Calculated properties

* Rh5BaAs3 (Cmcm): r2SCAN resistivity times mean free path along worst axis 40.6 ×10⁻¹⁶ Ω m²
* Ni2MnCr (I-4m2): r2SCAN resistivity times mean free path along worst axis 13.0 ×10⁻¹⁶ Ω m², spin polarisation of current 37 %